Computed values

amorphous HfO2 surface with an OH density of 6.7 nm⁻², reaction Hf(NO3)4 → Hf(NO3)3* + NO3* at a full inhibitor layer of butanethiol (bound by BuSH + OH* → C4H9S* + H2O; 3.3 per nm²), less one molecule per cell,, supercell area of 1.19 nm² by rev-vdW-DF2//r2SCAN+rVV10 (remark: not checked against measurements; in the adsorbed product the ligand only bridges to the surface; one patch of a glass that a learned potential made) => energy change of reaction from isolated reactants to adsorbed products -1.04 eV
bare W(110), H2O adsorbed on a full inhibitor layer of butanoic acid (bound by nPrCOOH → C4H7O* + O* + ½ H2; 4.0 per nm²), 1.48 nm² cell by transition-state theory on r2SCAN+rVV10 (remark: this method missed its lab check on layers' densities and losses) => Arrhenius parameter Ea of molecular desorption at 250 °C 0.43 eV, log10(ν_des / s⁻¹) for desorption of the intact molecule at 250 °C 16.2, 150 °C rate constant for desorption as the intact molecule, as log10(k/s⁻¹) 11.1, 250 °C rate constant for desorption as the intact molecule, as log10(k/s⁻¹) 12.1, 350 °C rate constant for desorption as the intact molecule, as log10(k/s⁻¹) 12.7, 450 °C rate constant for desorption as the intact molecule, as log10(k/s⁻¹) 13.2
amorphous SiO2 with 4.1 OH per nm², reaction AlH3(NMe3) → AlH3* + NMe3 (AlH3(NMe3) = trihydrido(trimethylamine)aluminium) at a full inhibitor layer of (dimethylamino)trimethylsilane (bound by SiMe3(NMe2) + H* → SiC3H9* + C2H7N; 2.8 per nm²), 1.45 nm² cell by r2SCAN+rVV10 (remark: not checked against measurements; from a constrained structure, not a true saddle; one patch of a glass that a learned potential made; the products lie above the transition state; the slab has a lower form) => ΔE‡ relative to the separated reactants 0.16 eV, transition-state destabilization by the inhibitor (positive if raised), inhibited minus uninhibited surface at their respective best sites 0.40 eV
clean ruthenium (0001) surface, reaction [C6H5O]* + Hf(NMe2)4 → NMe2* + [C6H5O]Hf(NMe2)3* (Hf(NMe2)4 = tetrakis(dimethylamido)hafnium) at a full inhibitor layer of phenol (bound by phenol → C6H5O* + ½ H2; 2.5 per nm²), 1.57 nm² periodic slab, gas held at 10 Pa by transition-state theory on optB88-vdW//r2SCAN+rVV10 (remark: not checked against measurements; an unconfirmed saddle; with estimated vibrations) => log10[k(250 °C)/s⁻¹] for the adsorbed precursor state reacting -2.6
bare Cu(111), TiI4 adsorbed on a full inhibitor layer of aniline (bound by aniline → C6H6N* + ½ H2; 5.4 per nm²), 1.48 nm² cell by r2SCAN+rVV10 => closest approach of the molecule's I to any inhibitor H atom 3.18 Å, Δz of the precursor's Ti from the undisturbed layer's top heavy atom, positive above it 4.2 Å, net charge of the adsorbed molecule by Bader charge analysis -0.16 e
hydroxylated wurtzite ZnO(0001) (5.6 bridging OH/nm²), reaction O-[C3H9Si]* + HfCl4 → O-HfCl3* + [C3H9Si]Cl at a full inhibitor layer of (dimethylamino)trimethylsilane (bound by SiMe3(NMe2) + H* → SiC3H9* + C2H7N; 2.8 per nm²), 1.44 nm² periodic slab, gas held at 10 Pa by transition-state theory on rev-vdW-DF2//r2SCAN+rVV10 (remark: not checked against measurements; from a constrained structure, not a true saddle; the polar slab has an unscreened field; the top may be a constrained point on the way into the layer; with estimated vibrations) => Arrhenius activation energy of the surface reaction starting from the adsorbed state at 250 °C 0.72 eV, log10[k(250 °C)/s⁻¹] for the adsorbed precursor state reacting 5.1, log10 of the reactive sticking coefficient at 250 °C -9.7
clean molybdenum (110) surface, reaction MoO2Cl2 → MoO2Cl2* (between the inhibitors) at a full inhibitor layer of butanethiol (bound by BuSH → C4H9S* + ½ H2; 5.9 per nm²), less one molecule per cell,, supercell area of 1.54 nm² by optB88-vdW//r2SCAN+rVV10 (remark: not checked against measurements; the adsorbed precursor is ionized, so this holds only at about one per cell; the top may be a constrained point on the way into the layer) => surface reaction barrier starting from the adsorbed state 0.28 eV
hydroxylated m-ZrO2(-111) surface (4.5 bridging OH/nm²), reaction [C6H5N]H* + Zr(NMe2)4 → [C6H5N]Zr(NMe2)3* + HNMe2 (Zr(NMe2)4 = tetrakis(dimethylamido)zirconium) at a full inhibitor layer of aniline (bound by aniline + OH* → C6H6N* + H2O; 2.3 per nm²), less one molecule per cell,, 1.33 nm² periodic slab, gas held at 10 Pa by transition-state theory on r2SCAN+rVV10 (remark: not checked against measurements; with estimated vibrations) => log10 of the site-normalised net rate (s⁻¹) at 150 °C, parallel reactions not considered -1.7, log10 of the site-normalised net rate (s⁻¹) at 250 °C, parallel reactions not considered -0.2, log10 of the site-normalised net rate (s⁻¹) at 350 °C, parallel reactions not considered -1.5
amorphous Si3N4 film surface with NH2 and NH site densities of 4.3 and 4.3 nm⁻², respectively, (1,3-cyclohexadiene)(methylcyclopentadienyl)iridium adsorbed, supercell area of 1.16 nm² by rev-vdW-DF2//r2SCAN+rVV10 (remark: not checked against measurements; one patch of a glass that a learned potential made; the slab has a lower form) => molecular E_ads, negative for exothermic adsorption -0.82 eV
clean cobalt (0001) surface, MoCl5 adsorbed on a full inhibitor layer of butylphosphonic acid (bound by BuPO3H2 → PC4H10O3* + ½ H2; 5.4 per nm²), less one molecule per cell,, supercell area of 1.47 nm² by optB88-vdW//r2SCAN+rVV10 (remark: not checked against measurements; it binds more strongly between the inhibitors; the adsorbed precursor is ionized, so this holds only at about one per cell) => molecular E_ads, negative for exothermic adsorption -1.46 eV
clean (100) surface of TiN, reaction InMe3 → InMe2* + Me* (InMe3 = trimethylindium) at a full inhibitor layer of butanethiol (bound by BuSH → C4H9S* + ½ H2; 5.6 per nm²), less one molecule per cell,, supercell area of 1.78 nm² by r2SCAN+rVV10 (remark: not checked against measurements; from a constrained structure, not a true saddle; the inhibitors move aside, over an unknown barrier; the reference layer relaxed to a lower form; the top may be a constrained point on the way into the layer) => ΔE‡ relative to the separated reactants 0.42 eV, transition-state destabilization by the inhibitor (positive if raised), inhibited minus uninhibited surface at their respective best sites 1.26 eV
Si0.5Ge0.5(100) carrying OH on the Si and H on the Ge of each dimer, alternately on either side of the row, reaction MoO2Cl2 → MoO2Cl* + Cl* (opening one of the surface's Si-Ge bonds), supercell area of 1.22 nm² by HSE06-D3(BJ)//r2SCAN+rVV10 (remark: r2SCAN+rVV10 missed its lab check on barriers; one random arrangement of the alloy; other bonds change too) => ΔE‡ relative to the separated reactants -0.18 eV, largest local barrier along the path, from an on-path minimum 0.72 eV
wz-CoO(0001) with 5.7 bridging OH nm⁻², as a model of the native oxide on cobalt, bis(acetylacetonato)dicarbonylruthenium adsorbed, 1.40 nm² periodic slab, gas held at 10 Pa by transition-state theory on rev-vdW-DF2//r2SCAN+rVV10 (remark: not checked against measurements; a lower, reacted state exists; this method nearly closes the oxide's gap) => base-10 logarithm of the equilibrium fractional coverage of the intact adsorbate at 250 °C, without reactions -8.3
bare Si-Co-Si-terminated CoSi2(111) surface, full inhibitor layer of aniline (bound by aniline → C6H6N* + H*), lateral cell area 1.10 nm², 3.6 molecules per square nanometre by r2SCAN+rVV10 => largest gap diameter with the least tightly bound molecule missing 2.7 Å, fractional coverage based on van der Waals radii 0.94, largest gap diameter 1.3 Å, mean vertical distance from the surface to the molecules' topmost atoms 5.8 Å
amorphous WO3 with 4.1 × 10¹⁴ OH/cm² (model of W native oxide), reaction C4H10O3P* + H* → C4H10 + HO3P* at a full inhibitor layer of butylphosphonic acid (bound by BuPO3H2 + OH* → PC4H10O3* + H2O; 1.4 per nm²), supercell area of 1.46 nm² by transition-state theory on rev-vdW-DF2//r2SCAN+rVV10 (remark: r2SCAN+rVV10 missed its lab check on layers' densities and losses; a lower path may exist; one patch of a glass that a learned potential made; other bonds change too; with estimated vibrations) => log10 of the site-normalised net rate (s⁻¹) at 150 °C, parallel reactions not considered -18.4, log10 of the site-normalised net rate (s⁻¹) at 250 °C, parallel reactions not considered -12.4, log10 of the site-normalised net rate (s⁻¹) at 350 °C, parallel reactions not considered -8.4, log10 of the site-normalised net rate (s⁻¹) at 450 °C, parallel reactions not considered -5.4
Si(100)-(2×1), with one OH and one H on each dimer, and every OH on the same side of the row, reaction Si-H* + Ru(tmm)(CO)3 → Si-Ru(CO)3(tmm·H)* (Ru(tmm)(CO)3 = tricarbonyl(trimethylenemethane)ruthenium) at a full inhibitor layer of (dimethylamino)trimethylsilane (bound by SiMe3(NMe2) + H* → SiC3H9* + C2H7N; 3.4 per nm²), 1.18 nm² cell by rev-vdW-DF2//r2SCAN+rVV10 (remark: not checked against measurements; a surface atom is drawn up, over an unknown barrier; an electron may have moved between the precursor and the surface; from a constrained structure, not a true saddle; its electronic state is in doubt; other bonds change too) => ΔE‡ relative to the separated reactants 5.64 eV, surface reaction barrier starting from the adsorbed state 5.98 eV, transition-state destabilization by the inhibitor (positive if raised), inhibited minus uninhibited surface at their respective best sites 4.53 eV